Computed values

Crystal & Space group & Case & Theory & Remark & Result \\
\hline
Ca$_{2}$MgRhO$_{6}$ & R$\bar{3}$ & (0001)-plane biaxial strain: -3.6%, cell clamped out of plane & HSE06 & not the ground state & largest local spin magnetic moment μ$_{spin}$ 1.580 Bohr magnetons \\
RbNaIrF$_{6}$ & P312 & - & r2SCAN & - & polycrystalline shear modulus in the Voigt-Reuss-Hill approximation 7.58 GPa; VRH-averaged elastic modulus E 20.61 GPa; elastic modulus C$_{11}$ 35.12 GPa; elastic modulus C$_{12}$ 24.22 GPa; elastic modulus C$_{13}$ 18.53 GPa; elastic modulus C$_{33}$ 30.10 GPa \\